Computed values

Q: What does r2SCAN meta-GGA give for Ag8V7MoF48 (P-1)?
A: The density is 4.11 g/cm3, the decomposition energy ΔEd (compound minus competing phases) is 5 meV per atom and the cohesive energy per atom is 4.15 eV/atom.

Task: estimate the r2SCAN meta-GGA result for orthorhombic Mo3Ti3B4 (Amm2, orthorhombic).
Answer: density 6.94 g/cm3, decomposition energy ΔEd (compound minus competing phases) 8 meV per atom, cohesive energy per atom 6.29 eV/atom and DOS(EF) 0.27 per eV per atom

Q: What does r2SCAN meta-GGA give for Sr2FeReO6 (I4/m)?
A: The density is 6.98 g/cm3, the decomposition energy ΔEd (compound minus competing phases) is -32 meV per atom, the cohesive energy per atom is 5.71 eV/atom and the DOS(EF) is 0.26 per eV per atom.

Task: estimate the r2SCAN meta-GGA result for monoclinic IrScSr2O6 (C2/m, monoclinic).
Answer: density 6.64 g/cm3, decomposition energy ΔEd (compound minus competing phases) -54 meV per atom, cohesive energy per atom 5.81 eV/atom and DOS(EF) 0.29 per eV per atom

Task: estimate the DFT (PBEsol) result for Cs24Pr7AlO24 (Cm).
Answer: density 5.04 g/cm3 and decomposition energy ΔEd (compound minus competing phases) 72 meV per atom

Q: What does r2SCAN+rVV10 give for cubic Cs3CoN6O12 (Fm-3, cubic)?
A: The density is 3.62 g/cm3, the decomposition energy ΔEd (compound minus competing phases) is 73 meV per atom and the cohesive energy per atom is 4.09 eV/atom.

Q: What does r2SCAN meta-GGA give for Th2Ge3 (Immm)?
A: The density is 9.32 g/cm3, the decomposition energy ΔEd (compound minus competing phases) is 51 meV per atom, the cohesive energy per atom is 5.41 eV/atom and the DOS(EF) is 0.25 per eV per atom.

Task: estimate the HSEsol result for CuZn7Sn8As16 (I-4).
Answer: density 5.65 g/cm3 and decomposition energy ΔEd (compound minus competing phases) 16 meV per atom